Computed values

Compound, System, Method, Remark, Closest host-atom distance from He [Å], CN of He
an extra He atom in amorphous Ta36Si14N50, "mean over cells, at the highest saddle of the easiest endless path", DFT-r2SCAN, a learned potential made the glass, 1.86, 5